{"compound": "CuHf2Ge2Se6", "space_group": "Pmn21", "method": "r²SCAN+D4", "energy of formation [eV/atom]": -0.80}
{"compound": "WCrAs4", "space_group": "C2/m", "method": "r2SCAN meta-GGA", "energy of formation [eV/atom]": -0.12}
{"compound": "SrCo7F16", "space_group": "Fm-3m", "method": "HSE06 hybrid DFT", "energy of formation [eV/atom]": -2.61}
{"compound": "CoNiSi2", "space_group": "P21", "method": "r2SCAN meta-GGA", "energy of formation [eV/atom]": -0.44}
{"compound": "Zn23BeS23", "space_group": "P1", "method": "DFT-LDA", "energy of formation [eV/atom]": -0.80}
{"compound": "Hf9Al4C6", "space_group": "C2/m", "method": "r2SCAN meta-GGA", "energy of formation [eV/atom]": -0.88}
{"compound": "LiTl11Sr12Br24Cl12", "space_group": "Cm", "method": "r²SCAN+rVV10", "energy of formation [eV/atom]": -1.98}
{"compound": "WMn3Si4", "space_group": "R3", "method": "r2SCAN meta-GGA", "energy of formation [eV/atom]": -0.24}